Computed values

1. bare (0001) surface of α-Al2O3, surface Al atom (bonded to 5 O; 1.5 Å below the adsorbate-free surface's top heavy atom) beside reacted SiMe3(OMe) (split into C3H9OSi (on Al and O) and CH3 (on Al)), coverage = 0.73/nm2: r2SCAN on r2SCAN+rVV10 geometries (remark: other products may be lower) Al Bader charge (ground state) 2.50 e, net Bader charge of the core-ionized aluminum atom, core-hole charge included 2.95 e